Simulation summary

Calculations on a hydroxyl's O at interstitial H (charge -1; with two electrons trapped on metals) in amorphous InGaZnO4 of low density (5.24 g/cm³) with HSE06 ΔSCF on r²SCAN geometries (remark: a learned potential made the glass; without the cell's charged background, about 0.2 eV higher per unit of positive charge; some sites may ionize in a larger cell; some sites aren't minima in HSE06; most sites include a lasting rearrangement of the glass; most sites are probably less stable than at charge +1) yield an average O 1s binding energy of the 6 sites bonded to 1 In and 1 Ga minus the average for O in the defect-free film of 0.96 eV, an average O 1s binding energy of the 6 sites bonded to 1 In and 1 Zn minus the average for O in the defect-free film of 0.66 eV and an average O 1s binding energy of the 3 sites bonded to 1 In and 2 Zn minus the average for O in the defect-free film of 1.12 eV. Calculations on the Zr-F pair (Zr_Si–F_i) in low quartz (SiO2) (charge -1, atom: O with 1 Si at 1.58 Å and 1 Zr at 1.99 Å, 2.0 Å from the defect) with HSE06 ΔSCF on r²SCAN geometries (remark: such values missed their lab check) yield an O 1s core-electron binding energy shift (ΔCEBE) relative to the pristine lattice of -2.61 eV.